Calculated properties

amorphous SiO2 with 4.1 OH/nm², band of the bend of CH bonded to two C and Hf (mixed with the C-C stretch of CH bonded to two C and Hf; the 4th highest in wavenumber of 6 such; 2 modes per cell) at the reacting site after the step O-H* + (O)2Hf(C5H5)(NMe2)* → (O)3Hf(C5H5)* + HNMe2 (earlier: HfCp(NMe2)3 binds at O-H and loses NMe2 as HNMe2, then the grafted group loses NMe2 as HNMe2 to another O-H), simulation cell of 1.5 nm² by rev-vdW-DF2 (remark: not checked against measurements; one small patch, and a learned potential made the glass; the product may have lower forms) => infrared intensity (per cell, field normal to the surface) 8.4 km/mol
Si(001)-(2×1):H surface (termination intact outside the sites involved), band of the antisymmetric deformation of GeH3 bonded to Si (4 modes per cell) at the reacting site after the step Ge2H6(g) → GeH3* + GeH3* (at the two atoms of one dimer (bare Si and bare Si)), simulation cell of 2.4 nm² by r2SCAN+rVV10 (remark: not checked against measurements; the product may have lower forms) => infrared intensity (per cell, field normal to the surface) 3.3 km/mol